| crystal | case | functional | result |
|---|---|---|---|
| product complex of the gas-phase protolysis Sc(Me-amd)Cp2 + HCOOH → Sc(HCOO)Cp2 + HMe-amd | singlet; HMe-amd: N,N'-dimethylacetamidine, Me-amd: N,N'-dimethylacetamidinate | ωB97X-D3(BJ) | Sc-N distance (bond that the reaction breaks) 2.28 Å; Sc-N Mayer bond order (bond that the reaction breaks) 0.45; H-O distance (bond that the reaction breaks) 1.93 Å; H-O Mayer bond order (bond that the reaction breaks) 0.07; Sc-O distance (bond that the reaction forms) 2.04 Å; Sc-O Mayer bond order (bond that the reaction forms) 0.51 |
| gas-phase protolysis ScCp3 + N2H4 → Sc(NH2NH)Cp2 + CpH | - | ωB97X-D3(BJ) | Sc-N distance (new bond in the first product) 2.07 Å; Sc-N Mayer bond order (new bond in the first product) 1.40; Hirshfeld charge on the Sc in the first product 0.41 e; H-C distance (new bond in the second product) 1.11 Å; H-C Mayer bond order (new bond in the second product) 0.92 |